compound & system & functional & remark & peak cross-section of the O K-edge absorption (1st of 4 peaks) [Mb] & peak cross-section of the O K-edge absorption (2nd of 4 peaks) [Mb] & peak cross-section of the O K-edge absorption (3rd of 4 peaks) [Mb] & peak cross-section of the O K-edge absorption (4th of 4 peaks) [Mb] \\
\hline
a-In–Ga–Zn–O with cation ratio In:Ga:Zn = 5:1:3 & O atom (neighbours Zn at 2.03 Å (which has 5 O), Zn at 2.06 Å (5 O), In at 2.08 Å (5 O), In at 2.32 Å (5 O)), defect-free, quenched sample 6, 1 eV broadening, energy scale calibrated to ZnO's measured peak & LAK with a full core hole on r²SCAN geometries & not checked against measurements; a learned potential made the glass & 0.91 & 0.69 & 0.64 & 0.45 \\